Computed values

[scalar-relativistic MP2] an isolated pair of neutral Be and Tl atoms, lowest electronic state found, head-on collision, by centre-of-mass energy (remark: not checked against measurements; lacks spin-orbit coupling, which matters here): distance of closest approach (at 1 eV) = 1.920 Å, distance of closest approach (at 3 eV) = 1.713 Å, distance of closest approach (at 10 eV) = 1.401 Å, distance of closest approach (at 30 eV) = 1.123 Å, distance of closest approach (at 100 eV) = 0.844 Å, distance of closest approach (at 300 eV) = 0.616 Å